Calculated properties

HSEsol predicts that PdSb32O47 (P1) has a ρ of 5.97 g/cm³ and an energy relative to the most stable decomposition products of 29 meV/atom.